DFT results

ordered In0.5Ga0.5N in P3m1, neutral N vacancy (next to 1 Ga and 3 In), +1% biaxial epitaxial strain on (0001) (ordered-phase indexing), 36-atom simulation cell, elemental phases as reference
functional: DFT (LDA)
remark: doubtful: it includes the strain energy of another functional's geometry
defect formation energy: 2.44 eV

SnO (tin monoxide), neutral Sn vacancy in a sheet, in the oxygen-rich limit, using a cell of 36 atoms
functional: DFT-PBE
defect formation energy: 0.58 eV

Al4TaTi in Amm2, neutral Al vacancy (site 1 of 4), 36-site supercell, all Δμ = 0 relative to the elemental phases
functional: MACE-MPA-0 (machine-learned potential)
defect formation energy: 1.49 eV

WMoSe2Te2 in P-6m2, neutral Li interstitial, 24-atom cell, from the pure elements
functional: DFT-PBE
remark: doubtful: it includes the strain energy of another functional's geometry
defect formation energy: 0.03 eV

Al2YLaO6 in Imm2, neutral Y-on-La antisite defect, 60-site supercell, all Δμ = 0 relative to the elemental phases
functional: DFT-PBE
defect formation energy: -0.03 eV

ordered In0.5Ga0.5S0.25Se0.75 in P3m1, neutral Se vacancy (site 2 of 3), +1% biaxial epitaxial strain on (0001) (ordered-phase indexing), 32-atom simulation cell, elemental phases as reference
functional: r2SCAN+D4+SOC
remark: doubtful: it includes the strain energy of another functional's geometry
defect formation energy: 3.47 eV

MoN (molybdenum mononitride) in P63/mmc, neutral Mo vacancy (site 2 of 2), in the molybdenum-rich limit, using a cell of 32 atoms
functional: optB88-vdW
remark: doubtful: it includes the strain energy of another functional's geometry
defect formation energy: -0.20 eV

GeSiO4 in I-4, neutral Ge-on-Si antisite, 30-atom cell, from the pure elements
functional: DFT-PBE
defect formation energy: 3.52 eV

ordered GaSe0.5S0.5 in P-6m2, neutral S-on-Se antisite defect, 32-site supercell, all Δμ = 0 relative to the elemental phases
functional: DFT (LDA)
remark: doubtful: it includes the strain energy of another functional's geometry
defect formation energy: -0.34 eV

ordered Al0.75In0.25P in P-43m, neutral Li interstitial, 32-site supercell, all Δμ = 0 relative to the elemental phases
functional: PBE+D3(BJ)
remark: doubtful: it includes the strain energy of another functional's geometry
defect formation energy: 0.49 eV

ordered W0.75Mo0.25O3 in P4mm, neutral Mo-on-W antisite defect (site 3 of 3), 32-site supercell, all Δμ = 0 relative to the elemental phases
functional: DFT-PBEsol
remark: doubtful
defect formation energy: 0.95 eV

PdRuSi4 in R-3m, neutral Pd vacancy, 24-site supercell, all Δμ = 0 relative to the elemental phases
functional: WC
remark: doubtful: it includes the strain energy of another functional's geometry
defect formation energy: 1.89 eV